Q: What does r2SCAN+rVV10//rev-vdW-DF2 give for the reaction Ir(cod)(Cp)* → Ir(cod)* + (Cp)* on Ir(211) precovered with 5.5 H per nm² (1.82 nm² cell, cod: 1,5-cyclooctadiene) (remark: the same calculation in rev-vdW-DF2 missed its lab check on clean surfaces' barriers; a lower path may have been missed)?
A: The transition-state level on the energy profile, with the gas-phase reactant as zero is -3.39 eV.

Q: What does optB88-vdW//rev-vdW-DF2 give for Al–CH<sub>3</sub>CH(CH<sub>2</sub>)CH<sub>3</sub> bond scission in adsorbed Al(CH<sub>3</sub>CH(CH<sub>2</sub>)CH<sub>3</sub>)2(EtCp) giving Al(CH<sub>3</sub>CH(CH<sub>2</sub>)CH<sub>3</sub>)(EtCp)* + CH<sub>3</sub>CH(CH<sub>2</sub>)CH<sub>3</sub>* on RuAl(110) with mixed Al/Ru termination (remark: this method puts whole depositions too far uphill; an adsorbate's ring lies on the surface, and has nearly left its metal)?
A: The energy of reaction with all species adsorbed separately is -0.16 eV.

Q: What does rev-vdW-DF2 give for the band of the bend of OH bonded to Si (mixed with the Si-O stretch of OH bonded to Si; the lower in wavenumber of 2 such; 3 modes per cell) at the reacting site after the step O-H* + HfCl4 → O-HfCl3* + HCl on amorphous SiO2 with 4.1 OH per nm² (1.5 nm² cell) (remark: such values missed their lab check in r2SCAN+rVV10; one small patch, and a learned potential made the glass; the product may have lower forms)?
A: The intensity-weighted harmonic frequency ΣI_iω_i/ΣI_i is 864 cm⁻¹.

Q: What does r2SCAN on HSE06 geometries give for a Zr–vacancy defect pair (Zr_Hf–V_O) in o-hafnium(IV) oxide (Pca2₁, orthorhombic) (charge +1, spin 1/2, on the O site with 3 Hf at a mean 2.10 Å, about C1 symmetry, nucleus: Hf with 6 O at 2.03 to 2.18 Å, 3.88 Å from the atom with the most spin) (remark: the electron may be partly the host's own; the isotropic part lacks core polarization)?
A: The ¹⁷⁷Hf isotropic hyperfine parameter a_iso is 98.2 MHz and the ¹⁷⁷Hf anisotropic hyperfine parameter b (A∥ = a + 2b) is 7.40 MHz.